Simulation summary

With PET-MAD-S 1.6 (machine-learned potential), we obtain for the strontium calcium fluoride SrCa2F6 (P-3m1) (biaxially strained by -3.6% in the (0001) plane) a volume of 13.9 Å³/atom.
With r2SCAN, we obtain for the yttrium scandium indium nitride YScInN3 (Pm) an energy of formation of -1.35 eV/atom.